Simulation summary

amorphous SiO2 with a surface OH density of 4.1 nm⁻², band of the Si-O stretch of O bonded to Hf and Si (mixed with the C-C stretch of CH3 bonded to C; the higher in wavenumber of 2 such; 2 modes per cell) at the reacting site after the step O-H* + (O)2Hf(NEtMe)2* → (O)3Hf(NEtMe)* + HNEtMe (earlier: Hf(NEtMe)4 binds at O-H and loses NEtMe as HNEtMe, then the grafted group loses NEtMe as HNEtMe to another O-H), cell area 1.5 nm² / r2SCAN+rVV10 (remark: one small patch, and a learned potential made the glass; the product may have lower forms) / bond length averaged over the stretching bonds: 1.598 Å / bond-projected interatomic force constant in Cartesian coordinates: 29.4 eV/Å² / fraction of the band's vibrational character from the assigned motion: 33 %
amorphous InGaZnO4 with a surface OH density of 6.9 nm⁻², band of the O-H stretch of weakly hydrogen-bonded OH bonded to Ga (one mode per cell) at the reacting site before the step O-H* + WF6 → O-WF5* + HF, cell area 1.2 nm² / rev-vdW-DF2 (remark: one small patch, and a learned potential made the glass) / bond length averaged over the stretching bonds: 0.974 Å
hydroxylated α-Al2O3(0001) (15.3 bridging OH/nm²), band of the Hf-O stretch of OH bonded to Hf (mixed with the symmetric Al-O stretch of OH bonded to two Al and Hf; one mode per cell) at the reacting site after the step O-HfCl3* + H2O → O-HfCl2(OH)* + HCl (earlier: HfCl4 binds at O-H and loses Cl as HCl), cell area 1.4 nm² / GGA-PBEsol (remark: the product may have lower forms) / bond length averaged over the stretching bonds: 1.978 Å
(2×2)-O/Ir(111), 0.25 ML in fcc hollow sites, band of the antisymmetric Ru-C stretch of CH bonded to two C and Ru (mixed with the symmetric Ir-C stretch of CH bonded to two C and Ir; skeletal bend at CH bonded to two C and Ru; 2 modes per cell) at the reacting site after the step RuCp2 → Ru(C5H5)* + C5H5*, cell area 1.0 nm² / rev-vdW-DF2 (remark: the product may have lower forms) / bond length averaged over the stretching bonds: 2.201 Å
bare (110)-oriented Mo, band of the symmetric C-H stretch of CH3 bonded to Si (one mode per cell) at the reacting site before the step F* + SiMe3* → SiMe3F (earlier: SiMe3F dissociates at its bond to F), cell area 1.1 nm² / r2SCAN+rVV10 / bond length averaged over the stretching bonds: 1.095 Å / bond-projected interatomic force constant in Cartesian coordinates: 29.8 eV/Å²
bare (0001)-oriented Ru, band of the antisymmetric Ru-C stretch of CH2 bonded to three Ru (mixed with the twist of CH2 bonded to three Ru; the higher in wavenumber of 2 such; one mode per cell) at the reacting site after the step Me* → CH2* + H* (earlier: Me is adsorbed alone), cell area 1.0 nm² / GGA-PBEsol (remark: the product may have lower forms) / bond length averaged over the stretching bonds: 2.058 Å
β-Si3N4(0001) with NH2 and NH coverages of 6.0 and 6.0 nm⁻², band of the antisymmetric N-H stretch of weakly hydrogen-bonded NH2 bonded to Si (one mode per cell) at the reacting site before the step N-H* + SiHCl3 → N-SiHCl2* + HCl, cell area 1.5 nm² / r2SCAN+rVV10 / bond length averaged over the stretching bonds: 1.011 Å / bond-projected interatomic force constant in Cartesian coordinates: 41.9 eV/Å² / d(H···N): 2.24 Å
hydrogen-terminated silicon (100)-(2×1) with one hydrogen atom at each end of every dimer, band of the C-H stretch of CH2 bonded to C and N (the 4th highest in wavenumber of 4 such; one mode per cell) at the reacting site after the step Si-H* + Hf(NEt2)4 → Si-Hf(NEt2)3* + HNEt2, cell area 1.2 nm² / rev-vdW-DF2 (remark: the product may have lower forms) / bond length averaged over the stretching bonds: 1.124 Å
bare (110)-oriented W, band of the C-C stretch of CH bonded to two C and W (the 2nd highest in wavenumber of 3 such; one mode per cell) at the reacting site after the step aniline → NHPh* + H* (aniline dissociates at a bond to H), cell area 1.1 nm² / rev-vdW-DF2 (remark: the product may have lower forms) / bond length averaged over the stretching bonds: 1.463 Å
ZrO2(-111) (monoclinic, clean surface), band of the antisymmetric C-H stretch of CH3 bonded to N (the higher in wavenumber of 2 such; one mode per cell) at the reacting site after the step SiMe3(NMe2) → SiMe3* + NMe2*, cell area 1.3 nm² / rev-vdW-DF2 (remark: the product may have lower forms) / bond length averaged over the stretching bonds: 1.103 Å
AlN(10-10), with one NH2 on each top Al and one H on each top N, band of the Si-N stretch of NH bonded to Al and Si (mixed with the skeletal bend at Si bonded to three C and N; one mode per cell) at the reacting site after the step N-H* + SiMe3(NMe2) → N-SiMe3* + HNMe2, 0.9 nm² cell / r2SCAN+rVV10 (remark: the product may have lower forms) / bond length averaged over the stretching bonds: 1.734 Å / bond-projected interatomic force constant in Cartesian coordinates: 19.0 eV/Å² / fraction of the band's vibrational character from the assigned motion: 44 %
GaN(10-10) fully covered with Ga–OH and N–H groups (one adsorbate per top-layer Ga or N), band of the Ga-O stretch of OH bonded to Ga (mixed with the antisymmetric Ga-N stretch of NH bonded to three Ga; 6 modes per cell), cell area 1.0 nm² / r2SCAN+rVV10 / bond length averaged over the stretching bonds: 1.828 Å / bond-projected interatomic force constant in Cartesian coordinates: 16.4 eV/Å²
amorphous HfO2 with 6.7 OH per nm², band of the O-H stretch of OH bonded to Hf and Mo (one mode per cell) at the reacting site after the step O-H* + MoO2Cl2 → O-MoO2Cl* + HCl, 1.2 nm² cell / r2SCAN+rVV10 (remark: one small patch, and a learned potential made the glass; the product may have lower forms) / bond length averaged over the stretching bonds: 0.967 Å / bond-projected interatomic force constant in Cartesian coordinates: 47.3 eV/Å²
clean (100) face of germanium with p(2×2)-ordered buckled dimers, band of the Mo-O stretch of O bonded to Ge and Mo (one mode per cell) at the reacting site before the step MoO2Cl* → MoO2* + Cl* (earlier: MoO2Cl2 dissociates at its bond to Cl), cell area 1.3 nm² / r2SCAN+rVV10 / bond length averaged over the stretching bonds: 1.836 Å / bond-projected interatomic force constant in Cartesian coordinates: 22.9 eV/Å²